Calculated properties

1. Nb2Cu3Ag [R-3m]: LDA theoretical band gap Eg 0.0 eV
2. rhombohedral elemental antimony, +2% biaxial strain in the (0001) plane: SevenNet-0 (machine-learned potential) strain energy per atom 4.379 meV atom⁻¹, direction-averaged in-plane stress σip (positive for tension) 1.048 GPa
3. ordered Na0.5Li0.5NbO3 [R3], +1.6% biaxial strain in the (11-20) plane, other dimensions held: PET-OMAD-S+D3(BJ) (machine-learned potential) strain energy per atom 4.572 meV atom⁻¹, direction-averaged in-plane stress σip (positive for tension) 3.963 GPa
4. GeSc2Te4 [I-4m2]: PBE formation enthalpy -0.8 eV per atom
5. ordered Hf0.5Ti0.5N [Pmmn], -3% biaxial strain in the (001) plane: PBE longest N–neighbour distance in the first coordination sphere 2.275 angstrom, strain component in the direction normal to (001) 2.187 %
6. BaAl2ZrO6 [R32], at 6 GPa: PBEsol lattice parameter a 5.284 angstrom, lattice parameter c 12.91 angstrom, density 6.041 g/cm3, mean NN distance 1.972 angstrom, minimum first-shell distance around Ba 2.463 angstrom, longest Ba–neighbour distance in the first coordination sphere 2.822 angstrom
7. ordered Mg0.75Zn0.25O [P4/mmm]: rigid-ion Morse (force field) incompressibility 173 GPa
8. MnFe2Pt [P-6m2]: MACE-MPA-0 (machine-learned potential) volume 13 A^3/atom